First-principles data

Formula  Symmetry  System  Functional  Energy measured from that of the Imm2 ordering with an unlike-pair fraction of 40% [meV/atom]
ordered Cd0.8Zn0.2Se0.6S0.2Te0.2  C2, #5  C2 ordered phase, 50% dissimilar pairs  DFT-r2SCAN  -0.089